monoclinic Sn3S4Se2 in Cm, 2D sheet, layer count 2 by PBE+D3(BJ) (remark: doubtful) → E_vac − E_CBM 5.07 eV
In5P3Bi2 in I-4m2, (100) surface, 8.8 Å film by revPBE → E_vac − E_CBM 3.79 eV